1. ZrNbZn6 (space group P4/mmm), neutral vacancy on the zinc sublattice (V_Zn) (next to 4 Nb and 8 Zn), 32-atom cell: r2SCAN average nearest-neighbor outward relaxation at the defect site -0.019 Å, largest displacement magnitude among host-lattice atoms 0.043 Å
2. Mn2V3O8 (space group C2/m), neutral manganese on the vanadium site (Mn_V) (site 1 of 2), 26-atom cell: r2SCAN average nearest-neighbor outward relaxation at the defect site -0.017 Å, largest displacement magnitude among host-lattice atoms 0.039 Å
3. HfAt4 (space group P-1), neutral vacancy on the hafnium sublattice (V_Hf), 30-atom cell: r2SCAN+D3(BJ) average nearest-neighbor outward relaxation at the defect site -0.029 Å, largest displacement magnitude among host-lattice atoms 2.380 Å
4. ScCoSn4 (space group Fmmm), neutral vacancy on the tin sublattice (V_Sn) (site 1 of 2), 24-atom cell: r2SCAN average nearest-neighbor outward relaxation at the defect site 0.104 Å, largest displacement magnitude among host-lattice atoms 0.347 Å
5. Ba2CrO3F (space group P4/nmm), neutral vacancy on the barium sublattice (V_Ba) (next to 5 F and 4 O), 28-atom cell: r2SCAN average nearest-neighbor outward relaxation at the defect site 0.045 Å, largest displacement magnitude among host-lattice atoms 0.321 Å
6. Hf3TiS2Se6 (space group C2/m), neutral vacancy on the sulfur sublattice (V_S), 36-atom cell: r2SCAN+D3(BJ) average nearest-neighbor outward relaxation at the defect site 0.378 Å, largest displacement magnitude among host-lattice atoms 0.389 Å
7. MgCd3SeTe3 (space group Pmm2), neutral vacancy on the cadmium sublattice (V_Cd) (site 2 of 3), 32-atom cell: r2SCAN average nearest-neighbor outward relaxation at the defect site -0.127 Å, largest displacement magnitude among host-lattice atoms 0.250 Å
8. Y2IrIn (space group P4/mmm), neutral vacancy on the iridium sublattice (V_Ir), 32-atom cell: r2SCAN average nearest-neighbor outward relaxation at the defect site 0.006 Å, largest displacement magnitude among host-lattice atoms 0.098 Å
9. Si7Ge2Sn5 (space group P1), neutral silicon on the tin site (Si_Sn) (site 3 of 5), 42-atom cell: r2SCAN average nearest-neighbor outward relaxation at the defect site -0.170 Å, largest displacement magnitude among host-lattice atoms 0.192 Å
10. BaMg2S3 (space group Immm), neutral vacancy on the barium sublattice (V_Ba), 30-atom cell: r2SCAN average nearest-neighbor outward relaxation at the defect site 0.092 Å, largest displacement magnitude among host-lattice atoms 0.207 Å
11. Fr2NaInBr6 (space group Fm-3m), neutral vacancy on the francium sublattice (V_Fr), 30-atom cell: r2SCAN average nearest-neighbor outward relaxation at the defect site 0.049 Å, largest displacement magnitude among host-lattice atoms 0.081 Å
12. Sn2Si4C3Ge3 (space group P1), neutral vacancy on the carbon sublattice (V_C) (next to 3 Si), 24-atom cell: r2SCAN average nearest-neighbor outward relaxation at the defect site -0.379 Å, largest displacement magnitude among host-lattice atoms 1.643 Å
13. AuSnAs (space group P1), neutral tin on the arsenic site (Sn_As), 36-atom cell: r2SCAN average nearest-neighbor outward relaxation at the defect site 0.134 Å, largest displacement magnitude among host-lattice atoms 0.187 Å
14. MgCdTe2 (space group Pmn21), neutral vacancy on the cadmium sublattice (V_Cd), 32-atom cell: r2SCAN average nearest-neighbor outward relaxation at the defect site -0.197 Å, largest displacement magnitude among host-lattice atoms 0.249 Å
15. La2Pt4Ga3Si (space group C222), neutral vacancy on the gallium sublattice (V_Ga) (5-fold site), 30-atom cell: r2SCAN average nearest-neighbor outward relaxation at the defect site -0.070 Å, largest displacement magnitude among host-lattice atoms 0.229 Å
16. TaNb2W2Mo (space group Amm2), neutral vacancy on the molybdenum sublattice (V_Mo), 24-atom cell: r2SCAN average nearest-neighbor outward relaxation at the defect site -0.044 Å, largest displacement magnitude among host-lattice atoms 0.058 Å